Calculated properties

Calculations on Pt incorporated on the Ga sublattice (Pt_Ga) in GaP (gallium phosphide) (charge -2, spin 1/2, about Cs symmetry, nucleus: P with 3 Ga at 2.31 to 2.33 Å and 1 Pt at 2.32 Å, 2.32 Å from the atom with the most spin, mean of 2 alike) with PBEsol on HSE06 geometries (remark: the isotropic part lacks core polarization; in a test radical the isotropic part was over 25% off the all-electron value) yield an isotropic ³¹P hyperfine coupling constant of 30.5 MHz and a ³¹P dipolar HFC A_dip (A∥ = A_iso + 2A_dip) of 14.8 MHz.